Calculated properties

| Formula | Symmetry | Case | Functional | Remark | Result | observed |
|---|---|---|---|---|---|---|
| lead zirconate titanate 50/50 (Pb2ZrTiO6) | Pmm2, No. 25 | -1.5% strain applied along the [100] axis | DFT (PBEsol) | doubtful | direction-averaged hole mass mh (harmonic mean) 0.513 m0 | - |
| Sc2GaAlO6 | R3 | at 10 GPa | DFT (PBE) | doubtful | direction-averaged hole mass mh (harmonic mean) 1.141 m0 | - |
| InSc2BN4 | P3m1, No. 156 | - | r2SCAN meta-GGA | - | direction-averaged hole mass mh (harmonic mean) 0.629 m0 | - |
| BaSrTi2O6 | P4/mmm | +1.5% biaxial strain in the (001) plane | r2SCAN meta-GGA | doubtful | direction-averaged hole mass mh (harmonic mean) 1.139 m0 | - |
| MgCdGeSiO6 | R3 | -3% biaxial strain in the (0001) plane | r2SCAN meta-GGA | doubtful | direction-averaged hole mass mh (harmonic mean) 1.659 m0 | - |
| AlGaAsP | Pmm2, No. 25 | under biaxial strain of -1.2% in the (010) plane | DFT (PBE) | - | direction-averaged hole mass mh (harmonic mean) 0.216 m0; ΔE vs. the undeformed cell 3.238 meV per atom; mean in-plane normal stress in the tension-positive convention -1.936 GPa | - |
| NaLiTa2O6 | Amm2, No. 38 | - | DFT (PBE) | doubtful | direction-averaged hole mass mh (harmonic mean) 1.721 m0 | - |
| Sr2CrN3 | P-1 | at 12 GPa | MS2 | doubtful | direction-averaged hole mass mh (harmonic mean) 2.636 m0 | - |
| cubic lead zirconium oxide | - | - | DFT (PBEsol) | doubtful | direction-averaged hole mass mh (harmonic mean) 0.452 m0 | - |
| AlInGa2S6 | R3, No. 146 | +2.4% equibiaxial strain in (0001), other strain components zero | DFT (PBEsol) | - | direction-averaged hole mass mh (harmonic mean) 0.649 m0; mean in-plane normal stress in the tension-positive convention 5.033 GPa | - |
| BiSi2NbO8 | I-4m2, No. 119 | +2.25% strain applied along the [001] axis | DFT (PBEsol) | - | direction-averaged hole mass mh (harmonic mean) 0.517 m0; ΔE vs. the undeformed cell 6.339 meV per atom; stress along the uniaxial loading direction (positive for tension) 7.587 GPa | - |
| Li2HOI | Pnma, No. 62 | - | LAK | doubtful | direction-averaged hole mass mh (harmonic mean) 2.475 m0 | - |
| SrFe2HfO6 | R3 | - | DFT (PBE) | - | direction-averaged hole mass mh (harmonic mean) 3.082 m0; max. atomic spin moment ms 3.730 μ_B | - |
| magnesium germanium diphosphide (MgGeP2) | I-42d, No. 122 | lattice fixed to that of MgSiP2 | DFT-LDA | - | direction-averaged hole mass mh (harmonic mean) 0.256 m0 | - |
| BaLi2Se2 | I4/mmm | - | DFT (PBE) | - | direction-averaged hole mass mh (harmonic mean) 0.577 m0 | - |
| Cd2TeSe | P-4m2, No. 115 | -3.6% equibiaxial strain in (110), other strain components zero | r2SCAN meta-GGA | - | direction-averaged hole mass mh (harmonic mean) 0.226 m0; ΔE vs. the undeformed cell 27.08 meV per atom; mean in-plane normal stress in the tension-positive convention -4.076 GPa | - |
| Sc3InN4 | C2/m, No. 12 | - | DFT (PBE) | - | direction-averaged hole mass mh (harmonic mean) 0.591 m0 | - |
| CuGaSiO4 | I212121, No. 24 | P = 3 GPa | r2SCAN meta-GGA | doubtful | direction-averaged hole mass mh (harmonic mean) 7.985 m0 | - |
| anatase TiO2 | I41/amd | - | mBJ | - | direction-averaged hole mass mh (harmonic mean) 1.886 m0 | hole mass 0.8 m_e (anatase) |
| LaSb5O12 | R-3m | +1.5% biaxial strain in the (0001) plane, other dimensions held | DFT (PBEsol) | doubtful | direction-averaged hole mass mh (harmonic mean) 2.048 m0 | - |
| tungstic oxide (WO3) | P1, No. 1 | under biaxial strain of -0.75% in the (001) plane | DFT (PBE) | doubtful | direction-averaged hole mass mh (harmonic mean) 2.675 m0 | - |
| InGa2Al2As5 | Cm | +1% biaxial strain in the (001) plane | DFT (PBE) | - | direction-averaged hole mass mh (harmonic mean) 0.093 m0; ΔE vs. the undeformed cell 1.646 meV per atom; mean in-plane normal stress in the tension-positive convention 1.096 GPa | - |
| Mg4SnSiO8 | P3m1, No. 156 | +1.5% strain applied along the [0001] axis | DFT-LDA | - | direction-averaged hole mass mh (harmonic mean) 3.625 m0; ΔE vs. the undeformed cell 2.149 meV per atom; stress along the uniaxial loading direction (positive for tension) 4.192 GPa | - |
| hafnium titanate (HfTiO4) | Cm, No. 8 | under biaxial strain of +1% in the (010) plane | r2SCAN meta-GGA | doubtful | direction-averaged hole mass mh (harmonic mean) 5.406 m0 | - |
| MgSnZn2O4 | C2/m, No. 12 | - | revPBE+U | doubtful | direction-averaged hole mass mh (harmonic mean) 0.969 m0 | - |
| HgB2ZrO6 | R-3, No. 148 | - | DFT (PBE) | - | direction-averaged hole mass mh (harmonic mean) 1.099 m0 | - |
| SrCaZr2O6 | I-42m, No. 121 | - | MS2 | - | direction-averaged hole mass mh (harmonic mean) 1.085 m0 | - |
| NaSnP | P63mc | +3% biaxial strain in the (10-10) plane, other dimensions held | RPBE | - | direction-averaged hole mass mh (harmonic mean) 0.483 m0; ΔE vs. the undeformed cell 9.297 meV per atom; mean in-plane normal stress in the tension-positive convention 1.631 GPa | - |
| MgZnO2 | Cm, No. 8 | - | DFT-LDA | - | direction-averaged hole mass mh (harmonic mean) 0.811 m0 | - |
| NaGaTe2 | I4/mcm, No. 140 | P = 1 GPa | DFT (PBE) | doubtful: the gap is so narrow that the bands may be inverted | direction-averaged hole mass mh (harmonic mean) 0.460 m0 | - |
| WSSe | - | two-dimensional (2D) nanosheet, uniaxial strain of +4% parallel to the shortest primitive vector, no Poisson relaxation | r2SCAN meta-GGA | - | direction-averaged hole mass mh (harmonic mean) 1.724 m0; ΔE vs. the undeformed cell 19.29 meV per atom; uniaxial stress (tension positive) 4.899 N/m | - |
| ScCu3Se3 | R-3, No. 148 | under biaxial strain of -1.5% in the (0001) plane | r2SCAN meta-GGA | - | direction-averaged hole mass mh (harmonic mean) 0.336 m0; ΔE vs. the undeformed cell 4.062 meV per atom; mean in-plane normal stress in the tension-positive convention -2.242 GPa | - |